DFT results

- hydrogen-passivated Si(100)-2×1 surface with one hydrogen atom on each dimer atom, etch step (*Si)2(*SiH)CH + F2(g) → (*Si)2CHF + *SiHF (F2 breaking the C-Si dimer bond; C in place of the reacting Si atom), 1.18 nm² surface cell: r2SCAN+rVV10 (remark: not checked against measurements) reaction energy E_rxn of product formation at the best site located, referenced to infinitely separated reactants -6.45 eV